DFT results

According to GGA-PBEsol, a (100) film of NiAu5 (thickness ≈ 13 Å, indexed as {100} in the underlying tetragonal cell) has a density of states within about 0.2 eV of the Fermi level of 0.557 states/eV per atom.

At the HSE06 level, a neutral Te-on-S antisite in Cd4SSe2Te (Amm2) (32-atom cell) shows a mean outward shift of the defect site's first shell of neighbours of 0.212 Å and a largest shift of a host atom of 0.225 Å.

According to HSE06, the (11-20) surface plane of hexagonal YAuSi (P-6m2, No. 187) (slab thickness = 8.5 Å) has a work function of 3.91 eV.

According to LDA, the (101) surface plane of tetragonal Zr4CoPd (P4/mcc, No. 124) (slab thickness = 8.2 Å) has a calculated band gap of 0.00 eV.